Simulation summary

formula; space group; method; bulk modulus [GPa]
ordered Cs0.25Rb0.75PbI3; Pm, no. 6; r2SCAN meta-GGA; 13
MgAc2O4; I4/mmm; N12; 142